First-principles data

amorphous SiO2 with 4.1 OH per nm², surface O atom (bonded to Si, and to Si of the adsorbate; 0.5 Å below the adsorbate-free surface's top heavy atom; one of 2 alike) beside the adsorbed product of the step O-H* + O-Si(SiCl3)Cl2* → (O)2Si(SiCl3)Cl* + HCl (earlier: Si2Cl6 binds at O-H and loses Cl as HCl; SiCl3 = trichlorosilyl), coverage 0.69 per nm² by r²SCAN ΔSCF on r²SCAN+rVV10 geometries (remark: its lab check passed, but had no case like this; one small patch, and a learned potential made the glass; the surface is metastable, as it has a lower form; the product may have lower forms) → core-level O 1s binding energy (from the vacuum level of the adsorbate-free surface, calibrated to one measured line) 538.18 eV, core-level O 1s binding-energy shift (relative to the substrate's own line) -0.03 eV, initial-state part of the O 1s shift (relative to the substrate's own line) 0.17 eV, final-state (screening) part of the O 1s shift (relative to the substrate's own line) -0.20 eV
amorphous Al2O3 with 7.2 OH per nm², surface O atom (bonded to H and 2 Al; donating an H bond to O; 2.5 Å below the adsorbate-free surface's top heavy atom) beside intact adsorbed SiCl4, coverage 0.90 per nm² by PBEsol ΔSCF on r²SCAN+rVV10 geometries (remark: its lab check passed, but had no case like this; one small patch, and a learned potential made the glass; the surface is metastable, as it has a lower form; a bond of the surface opens) → core-level O 1s binding energy (from the vacuum level of the adsorbate-free surface, calibrated to one measured line) 538.00 eV, core-level O 1s binding-energy shift (relative to the substrate's own line) 1.96 eV
bare Al(111) slab, O atom (in Cl2MoO2; bonded to Mo, and to 3 Al of the surface; one of 2 alike) of reacted MoO2Cl2 (split into ClMo (on Al), 2 × O (on Al) and Cl (on Al)), coverage 0.91 per nm² by RPBE ΔSCF on r²SCAN+rVV10 geometries (remark: its lab check passed, but had no case like this; other products may be lower) → core-level O 1s binding energy (from the Fermi level, calibrated to one measured line) 531.13 eV
bare Rh(111) slab, O atom (in C4MoO4; bonded to C and Mo) of reacted Mo(CO)6 (split into C4MoO4 (on Rh) and 2 × CO (on Rh)), coverage 1.01 per nm² by r²SCAN ΔSCF on r²SCAN+rVV10 geometries (remark: its lab check passed, but had no case like this; other products may be lower) → core-level O 1s binding energy (from the Fermi level, calibrated to one measured line) 530.83 eV
nitrided SiO2 on Si0.75Ge0.25(110) strained to Si, mean line of the regular O atoms inside the amorphous SiO2 in a stack by PBEsol ΔSCF on HSE06 geometries (remark: one small model of the interface) → core-level O 1s binding energy (from the valence band maximum of Si0.75Ge0.25, calibrated to one measured line) 532.72 eV
hydroxylated bixbyite In2O3(111), with 3.4 bridging OH per nm² by HSE06 ΔSCF on r²SCAN+rVV10 geometries → core-level O 1s binding energy (interior line, about 4 Å deep, from the vacuum level, calibrated to one measured line) 533.83 eV
anatase TiO2(001) hydroxylated to 4.7 terminal OH groups/nm², surface O atom (bonded to Ti, and to In of the adsorbate; accepting an H bond from O; 0.1 Å below the adsorbate-free surface's top heavy atom) beside the adsorbed product of the step O-H* + InMe3 → O-InMe2* + CH4, coverage 0.78 per nm² by PBEsol ΔSCF on r²SCAN+rVV10 geometries (remark: its lab check passed, but had no case like this; the real surface's full reconstruction is left out; the product may have lower forms) → core-level O 1s binding energy (from the vacuum level of the adsorbate-free surface, calibrated to one measured line) 535.49 eV, core-level O 1s binding-energy shift (relative to the substrate's own line) -0.19 eV
gaseous ethoxytrimethylsilane (SiMe3(OEt)), O atom (bonded to C and Si), isolated molecule by r²SCAN ΔSCF on r²SCAN+rVV10 geometries → core-level O 1s binding energy (from the vacuum level, calibrated to one measured line) 537.34 eV, core-level O 1s binding-energy shift (relative to O bonded to 2 H in gaseous H2O) -2.56 eV, initial-state part of the O 1s shift (relative to O bonded to 2 H in gaseous H2O) -0.65 eV, final-state (screening) part of the O 1s shift (relative to O bonded to 2 H in gaseous H2O) -1.91 eV